DFT results

When a supported In_5 cluster on bare α-Al2O3(0001) (no chemical reaction with the support) is calculated with PBEsol (remark: the same calculation in r2SCAN+rVV10 missed its lab check; the flat form isn't level), the energy of the heaped or upright form less the flat-lying form is 0.35 eV. When OH adsorbed on N/Ti-terminated TiN(100) is calculated with optB88-vdW//rev-vdW-DF2 (remark: the same calculation in rev-vdW-DF2 missed its lab check), the formation energy relative to H2O(g) and H2(g) is -1.06 eV. When the gas-phase dissociative electron attachment e⁻ + C2F3Br → C2F3⁻ + Br (parent molecule: bromotrifluoroethylene) is calculated with B2GP-PLYP-D3(BJ)//ωB97X-D3(BJ) (remark: not checked against measurements), the 0 K thermochemical limit for the reaction is 1.13 eV. We ran r2SCAN+rVV10 on SiMe3(NMe2) adsorbed on bare amorphous InGaZnO4 (non-dissociative adsorption, θ = 0.86 nm⁻²) (remark: one small patch, and a learned potential made the glass) and found that its E_def,surf is 0.42 eV, its molecular deformation energy on adsorption is 0.27 eV, its interaction energy of adsorbate and substrate frozen in their adsorbed geometries is -2.65 eV and its ΔE_c,nl on adsorption (nonlocal dispersion term) is -0.54 eV. We ran r2SCAN+rVV10 on rescaled rev-vdW-DF2 geometries on Mo incorporated at one Si lattice site lying 4.2 Å under the mixed Ru/Si termination of CsCl-type RuSi(110) (remark: the same calculation in rev-vdW-DF2 missed its lab check on pure metals) and found that its substitution energy of Mo for Si relative to bulk Mo and bulk Si is 2.30 eV. We ran ωB97X-D3(BJ) on gaseous ZrF4(AsH3)⁻ (doublet, anion of: (arsine)tetrafluorozirconium) and found that its length of the shortest bond between central Zr and ligand F is 1.969 Å, its longest centre–ligand distance r_max(Zr–F) is 1.989 Å, its Zr–As distance is 2.817 Å, its narrowest As–Zr–F angle is 80 degrees, its widest angle at zirconium between Zr–As and Zr–F bonds is 145 degrees and its smallest ∠(F–Zr–F) is 94 degrees. We ran r2SCAN-D4//ωB97X-D3(BJ) on the gas-phase reaction Si(OCH3)3(CH2CH2CH3) + cyclo[OSiH2OSiH2OSiH2] → Si(OCH3)2(CH2CH2CH3)(OSiH2OSiH2OSiH2OCH3) (second reactant: a molecular model of a siloxane ring of three Si; surface modeled: silica) (remark: not checked against measurements; a lower saddle may exist) and found that its ΔH_TS (298 K, singlet, step 1 of 2, vs. separated reactants) is 38.5 kJ/mol. We ran transition-state theory on RPBE//r2SCAN+rVV10 on the etch step *HfCl2 + *O + HF(g) + H2O(g) → *HfCl2-F + *O-H + H2O(g) (HF splitting its H-F bond over HfCl2 and O, with H2O as the proton's relay) on chlorinated monoclinic HfO2(-111), with 2.3 terminal Cl and 6.9 bridging Cl per nm² (at a site where one Hf atom starts bonded to O at 1.98, O at 2.03, O at 2.06, O at 2.17, O at 2.31, Cl at 2.42, Cl at 2.73 Å, 1.31 nm² cell) (remark: not checked against measurements; a barrierless path may exist; a higher saddle may lie on the way; includes the strain of a crowded layer; the products lie above the transition state) and found that its common logarithm of the elementary-step rate constant in s⁻¹ at 25 °C, referenced to the adsorbed state is -24.1. We ran r2SCAN+rVV10 on one He atom in SiOCN glass (H atomic fraction 11%, model stoichiometry Si40O40N18C10H14) (deepest energy well in a single cell, centered 2.91 Å from the closest atom of the undisturbed matrix, with a closest contact of 2.92 Å between He and H) (remark: not checked against measurements; the glass is a bond-switching model) and found that its incorporation energy E_inc (free-gas reference, negative means bound) is -0.04 eV and its zero-point correction to the dissolution energy is 0.01 eV. We ran rev-vdW-DF2 on the reaction Al(CH2CHCH2)(CH3)* → Al(CH2CHCH2)* + CH3* on Al/Ni-terminated NiAl(110) and found that its r(Al···C) of the scissile bond in the transition structure is 2.99 Å, its abs(ν_imag) at the TS, rigid slab is 70 cm⁻¹, its net adsorbate charge at the transition state from Bader analysis is 0.19 e and its ΔE_ZPE‡ for the forward reaction is -0.03 eV. When HCN on the Si/Ti-terminated C54 TiSi2(131) surface (a < b < c setting) is calculated with detailed balance with unit sticking on optB88-vdW//rev-vdW-DF2 (remark: the same calculation in rev-vdW-DF2 missed its lab check on binding energies; the surface itself rearranges), the log10 of the rate constant for desorption in s⁻¹ at 200 °C is -4.9, the log10 of the rate constant for desorption in s⁻¹ at 300 °C is -1.0 and the log10 of the rate constant for desorption in s⁻¹ at 400 °C is 1.6. We ran HSE06 on an N dangling bond (backed by two Si) with added H near the interface of nitrided SiO2 on Si(110) (0.2 Å from interface 2 on the Si side) (remark: one site in one model; shallow levels aren't counted; a lower structure may be missing) and found that its stable defect charge state q from VBM to CBM of Si is 0.00 e.